Within r2SCAN, RbHP2O6 in Cc is found to have a bulk modulus B of 196 GPa.
Within r²SCAN+U, V4O9F2 in I4mm is found to have a magnetic moment per atom of 0.0 μ_B/atom.
Within r²SCAN+rVV10, RbAuI2Br in C2/m is found to have a volume per atom of 37 Å^3/atom.
Within r2SCAN, LaScIr₄ in #216 is found to have a shear elastic modulus of 61 GPa and an elastic modulus of 167 GPa.
Co₃O₂(BO₃) in #55 was studied in a test of r²SCAN+U's magnetic order (no splitting calculated), where its average altermagnetic spin splitting (HSE06) equals 0.000 eV.
Within r²SCAN+rVV10, Mn₁₅Ni₈Si₆ in #225 (remark: the magnetic order is undecided) is found to have a magnetic moment per atom of 1.6 μ_B/atom.
LuScCo₄Al₂ in #123 was studied in r2SCAN, where its magnetic moment per atom equals 0.0 μ_B/atom.
Within r²SCAN+rVV10, NaMg₂TlBi₂ in #99 is found to have a bulk modulus B of 29 GPa.